{"compound": "Mg₃B₆C₈", "space_group": "P2₁/c, #14", "method": "HSE06 hybrid DFT", "calculated least direct gap [eV]": 1.39}
{"compound": "CaYCuO3", "space_group": "P21/c", "method": "r2SCAN meta-GGA", "calculated least direct gap [eV]": 3.10}
{"compound": "LiYMo3O8", "space_group": "P3m1", "method": "HSE06 hybrid DFT", "calculated least direct gap [eV]": 2.48}
{"compound": "Ca2ReO4", "space_group": "Pbca", "method": "HSE06 hybrid DFT", "calculated least direct gap [eV]": 2.82, "density [g/cm³]": 6.07, "energy above competing phases [meV/atom]": 57}